First-principles data

adsorbate-free Au(111) surface, ordered monolayer of the alkyne C20H38 (R-C≡CH → RCC* + ½ H2, R = octadecyl), Γ = 3.92 molecules nm⁻², 2/cell
functional: rev-vdW-DF2
remark: not checked against measurements; without the herringbone reconstruction
SAM formation energy per molecule vs the unfunctionalized surface and gas-phase precursor (negative if exothermic): -1.26 eV
monolayer formation energy per unit area from the uncoated surface and the gas (negative if favourable): -4.9 eV/nm²
work function of the bare surface: 5.49 eV

bare anatase TiO2(101), ordered monolayer of the alcohol C18H38O (R-OH → RO* + H*, R = octadecyl, H* on a surface anion), 2.58 molecules per nm², 1 per cell
functional: optB88-vdW on rev-vdW-DF2 geometries
remark: not checked against measurements; protons moved, so the layer isn't quite the equation's product
SAM formation energy per molecule vs the unfunctionalized surface and gas-phase precursor (negative if exothermic): -3.10 eV

bare α-Al2O3(0001) slab, ordered monolayer of the phosphonic acid C12H27O3P (R-PO(OH)2 → RPO3H* + H*, R = dodecyl, H* on a surface anion), Γ = 2.56 molecules nm⁻², 1/cell
functional: rev-vdW-DF2
remark: not checked against measurements; protons moved, so the layer isn't quite the equation's product; includes a rearrangement of the surface
SAM formation energy per molecule vs the unfunctionalized surface and gas-phase precursor (negative if exothermic): -5.12 eV
monolayer formation energy per unit area from the uncoated surface and the gas (negative if favourable): -13.1 eV/nm²

adsorbate-free Cu(100) surface, ordered monolayer of the phosphonic acid C8H19O3P (R-PO(OH)2 → RPO3* + H2, R = octyl), Γ = 3.94 molecules nm⁻², 1/cell
functional: rev-vdW-DF2
remark: not checked against measurements
SAM formation energy per molecule vs the unfunctionalized surface and gas-phase precursor (negative if exothermic): -1.86 eV
monolayer formation energy per unit area from the uncoated surface and the gas (negative if favourable): -7.4 eV/nm²
work function of the bare surface: 4.82 eV

bare W(110), ordered monolayer of the alkyne C20H38 (R-C≡CH → RCC* + ½ H2, R = octadecyl), 4.04 molecules per nm², 2 per cell
functional: r2SCAN+rVV10 on rev-vdW-DF2 geometries
remark: not checked against measurements
SAM formation energy per molecule vs the unfunctionalized surface and gas-phase precursor (negative if exothermic): -5.39 eV
work function of the bare surface: 5.01 eV

adsorbate-free Ru(0001) surface, ordered monolayer of the phosphonic acid C10H6F17O3P (R-PO(OH)2 → RPO3* + H2, R = 1H,1H,2H,2H-perfluorodecyl), Γ = 3.17 molecules nm⁻², 2/cell
functional: optB88-vdW on rev-vdW-DF2 geometries
remark: not checked against measurements
SAM formation energy per molecule vs the unfunctionalized surface and gas-phase precursor (negative if exothermic): -3.10 eV

α-quartz SiO2(0001) with a surface concentration of geminal silanols of 9.7 × 10¹⁴ cm⁻², ordered monolayer of the silanetriol C11H26O4Si (O-H* + R-Si(OH)3 → O-Si(OH)2R* + H2O, R = 11-hydroxyundecyl), Γ = 3.25 molecules nm⁻², 2/cell
functional: r2SCAN+rVV10 on rev-vdW-DF2 geometries
remark: not checked against measurements; the silanes aren't cross-linked; includes a rearrangement of the surface
SAM formation energy per molecule vs the unfunctionalized surface and gas-phase precursor (negative if exothermic): -1.31 eV

bare (100) surface of TiN, ordered monolayer of the thiol C6H6S (R-SH → RS* + ½ H2, R = phenyl), Γ = 3.74 molecules nm⁻², 1/cell
functional: optB88-vdW on rev-vdW-DF2 geometries
remark: not checked against measurements
SAM formation energy per molecule vs the unfunctionalized surface and gas-phase precursor (negative if exothermic): -1.78 eV

bare (111) surface of Cu2O, ordered monolayer of the thiol C10H5F17S (R-SH → RS* + H*, R = 1H,1H,2H,2H-perfluorodecyl, H* on a surface anion), Γ = 2.15 molecules nm⁻², 2/cell
functional: r2SCAN+rVV10 on rev-vdW-DF2 geometries
remark: not checked against measurements; a non-stoichiometric surface may be more stable; includes a rearrangement of the surface
SAM formation energy per molecule vs the unfunctionalized surface and gas-phase precursor (negative if exothermic): -3.06 eV

adsorbate-free monoclinic HfO2(001) surface, ordered monolayer of the phosphonic acid C8H19O3P (R-PO(OH)2 → RPO3H* + H*, R = octyl, H* on a surface anion), Γ = 2.53 molecules nm⁻², 2/cell
functional: rev-vdW-DF2
remark: not checked against measurements; protons moved, so the layer isn't quite the equation's product; includes a rearrangement of the surface
SAM formation energy per molecule vs the unfunctionalized surface and gas-phase precursor (negative if exothermic): -4.27 eV
monolayer formation energy per unit area from the uncoated surface and the gas (negative if favourable): -10.8 eV/nm²

adsorbate-free Mo(110) surface, ordered monolayer of the sulfonic acid C8H18O3S (R-SO3H → RSO3* + ½ H2, R = octyl), Γ = 4.09 molecules nm⁻², 2/cell
functional: rev-vdW-DF2
remark: not checked against measurements
SAM formation energy per molecule vs the unfunctionalized surface and gas-phase precursor (negative if exothermic): -3.07 eV
monolayer formation energy per unit area from the uncoated surface and the gas (negative if favourable): -12.6 eV/nm²
work function of the bare surface: 4.84 eV